{"compound": "SrMgAg4Al2", "space_group": "R-3m", "method": "r2SCAN", "interband ε2 (3 eV)": 10, "interband ε2 (5 eV)": 2.8}
{"compound": "Ag2IrCa3", "space_group": "Cmmm, orthorhombic", "method": "r2SCAN", "interband ε2 (0.5 eV)": 65, "interband ε2 (0.75 eV)": 52, "interband ε2 (1 eV)": 41, "interband ε2 (1.25 eV)": 26, "interband ε2 (1.5 eV)": 20, "interband ε2 (2 eV)": 11}
{"compound": "InPtRh2B", "space_group": "P4/mmm, tetragonal", "method": "r2SCAN", "interband ε2 (3 eV)": 9.0, "interband ε2 (5 eV)": 7.9}
{"compound": "HfZr2Sn2", "space_group": "P4/mbm", "method": "r2SCAN", "interband ε2 (3 eV)": 13, "interband ε2 (5 eV)": 9.7}